Calculated properties

Calculations on YIn2N3 in #71 with MACE-MPA-0 (machine-learned potential) yield an incompressibility of 153 GPa.
With PBE+D3, we obtain for Li4PH in #88 an incompressibility of 34 GPa.
With SevenNet-l3i5 (machine-learned potential), we obtain for Zr2Ni2GeSi3 in #6 (remark: doubtful: it relaxed to a cell whose proportions differ from the given one's by over 8%) an incompressibility of 127 GPa.
With GGA-PBEsol, we obtain for YNbO4 in #65 an incompressibility of 183 GPa.
With MACE-MPA-0 (machine-learned potential), we obtain for Ga3Al2NAs4 in #160 an incompressibility of 73 GPa.
Calculations on Ge8SSe3Te4 in #12 with PET-MAD-S 1.6 (machine-learned potential) yield an incompressibility of 55 GPa.
Calculations on ZrN in Fm-3m (on the lattice of TiN) with PET-OMat-S (machine-learned potential) yield an incompressibility of 638 GPa. In experiments on unstrained ZrN (cubic rocksalt, Fm-3m), the bulk modulus is 249 GPa.
With PET-OMAD-S (machine-learned potential), we obtain for Sn2Ge3SiN8 in #8 an incompressibility of 211 GPa.